Simulation summary

Calculations on Ag3AuLa4 in #123 (at a pressure of 4 GPa) with LAK yield an electronic DOS in a window of about ±0.2 eV centered on the Fermi energy of 0.964 states/eV per atom.